Simulation summary

[ωB97M-V//ωB97X-D3(BJ)] protonolysis reaction In(NH₂)Cl₂(g) + NH₃(g) → In(NH₂)₂Cl(g) + HCl(g): ΔH_rxn at 298 K = 97.2 kJ/mol, Gibbs free energy of reaction at 100 °C and 1 bar = 97.6 kJ/mol, Gibbs free energy of reaction at 200 °C and 1 bar = 97.3 kJ/mol, Gibbs free energy of reaction at 300 °C and 1 bar = 96.7 kJ/mol, Gibbs free energy of reaction at 400 °C and 1 bar = 95.9 kJ/mol
[CCSD(T)//ωB97X-D3(BJ)] vapor-phase oxidative addition (OA) step RhCl₃ + H₂O → RhH(OH)Cl₃ (remark: the same calculation in ωB97M-V missed its lab check on transition metals' reaction enthalpies; a ground state's spin is unsure; a large T1 diagnostic; a species has a lower, rearranged form): ΔH_rxn at 298 K = 113.3 kJ/mol
[PBE0-D3(BJ)//ωB97X-D3(BJ)] protonolysis reaction SiF₃OCH₃(g) + CH₃OH(g) → SiF₂(OCH₃)₂(g) + HF(g): ΔH_rxn at 298 K = 29.7 kJ/mol
[CCSD(T)//ωB97X-D3(BJ)] protonolysis reaction In(OH)₂F(g) + H₂O(g) → In(OH)₃(g) + HF(g): ΔH_rxn at 298 K = 24.8 kJ/mol
[PBE0-D3(BJ)//ωB97X-D3(BJ)] abstraction reaction NH₂ + Rh(Me-amd)(CO)₂ → NH₃ + Rh(CH₃NC(CH₂)NCH₃)(CO)₂ (gas phase), Me-amd: N,N'-dimethylacetamidinate (remark: the same calculation in ωB97M-V missed its lab check on transition metals' reaction enthalpies): ΔH_rxn at 298 K = -47.2 kJ/mol
[PBE0-D3(BJ)//ωB97X-D3(BJ)] the gas-phase ligand exchange Ru(CH3)Cp(CO)2 + GeH4 → RuHCp(CO)2 + GeH3CH3 (remark: not checked against measurements): ΔH_rxn at 298 K = -56.7 kJ/mol
[PW6B95-D3(BJ)//ωB97X-D3(BJ)] the gas-phase protolysis Pt(CH3)2(cod) + PH3 → Pt(CH3)(PH2)(cod) + CH4, cod: 1,5-cyclooctadiene (remark: the same calculation in ωB97M-V missed its lab check on transition metals' reaction enthalpies): ΔH_rxn at 298 K = -92.9 kJ/mol
[PW6B95-D3(BJ)//ωB97X-D3(BJ)] Zr(N(CH₃)₂)4 + OH → Zr(CH₃NCH₂)(N(CH₃)₂)3 + H₂O (gas-phase abstraction) (remark: the same calculation in ωB97M-V missed its lab check on transition metals' reaction enthalpies): ΔH_rxn at 298 K = -129.7 kJ/mol
[PW6B95-D3(BJ)//ωB97X-D3(BJ)] homogeneous gas reaction ReF₆ + CH₃ → ReF₅ + CH₃F (abstraction route) (remark: the same calculation in ωB97M-V missed its lab check on transition metals' reaction enthalpies; strong spin-orbit coupling is left out): ΔH_rxn at 298 K = -94.5 kJ/mol
[CCSD(T)//ωB97X-D3(BJ)] gas-phase ligand exchange TiCpCl3 + AlCl3 → TiCl4 + AlCpCl2 (remark: not checked against measurements): ΔH_rxn at 298 K = 102.7 kJ/mol
[PW6B95-D3(BJ)//ωB97X-D3(BJ)] the gas-phase ligand exchange Co(CH2CHCH2)(CO)3 + Al(CH3)3 → Co(CH3)(CO)3 + Al(CH2CHCH2)(CH3)2 (remark: not checked against measurements): ΔH_rxn at 298 K = 95.8 kJ/mol
[r2SCAN-D4//ωB97X-D3(BJ)] the gas-phase protolysis Cu(hfac)(cod) + HCl → Cu(cod)Cl + Hhfac, Hhfac: hexafluoroacetylacetone (enol), cod: 1,5-cyclooctadiene, hfac: hexafluoroacetylacetonate (remark: the same calculation in ωB97M-V missed its lab check on transition metals' reaction enthalpies): ΔH_rxn at 298 K = 33.0 kJ/mol
[PBE0-D3(BJ)//ωB97X-D3(BJ)] metathesis reaction SiH₃N(CH₃)₂ + SiCl(CH₃)₃ → SiH₂ClN(CH₃)₂ + SiH(CH₃)₃ in the gas phase (remark: not checked against measurements): ΔH_rxn at 298 K = 0.8 kJ/mol
[PW6B95-D3(BJ)//ωB97X-D3(BJ)] the gas-phase ligand exchange Co(CH2CHCH2)(CO)3 + TiCl4 → CoCl(CO)3 + Ti(CH2CHCH2)Cl3 (remark: not checked against measurements): ΔH_rxn at 298 K = 47.1 kJ/mol
[PBE0-D3(BJ)//ωB97X-D3(BJ)] metathesis reaction Hf(C₂H₅)Cl₃ + Zn(C₂H₅)₂ → Hf(C₂H₅)₂Cl₂ + Zn(C₂H₅)Cl in the gas phase (remark: not checked against measurements): ΔH_rxn at 298 K = 34.4 kJ/mol
[PW6B95-D3(BJ)//ωB97X-D3(BJ)] metathesis reaction TaH₂Cl₃ + BH₃ → TaH₃Cl₂ + BH₂Cl in the gas phase (remark: not checked against measurements): ΔH_rxn at 298 K = 53.2 kJ/mol
[r2SCAN-D4//ωB97X-D3(BJ)] metathesis reaction CoCl₂ + SiH₂Cl₂ → CoHCl + SiHCl₃ in the gas phase (remark: not checked against measurements): ΔH_rxn at 298 K = 71.2 kJ/mol
[r2SCAN-D4//ωB97X-D3(BJ)] protonolysis reaction SiHCl₃(g) + PH₃(g) → PH₂SiHCl₂(g) + HCl(g): ΔH_rxn at 298 K = 70.8 kJ/mol
[PW6B95-D3(BJ)//ωB97X-D3(BJ)] gas-phase ligand exchange Sc(N(CH₃)₂)3 + SiH₂Cl₂ → Sc(N(CH₃)₂)2Cl + SiH₂ClN(CH₃)₂ (remark: not checked against measurements): ΔH_rxn at 298 K = -107.9 kJ/mol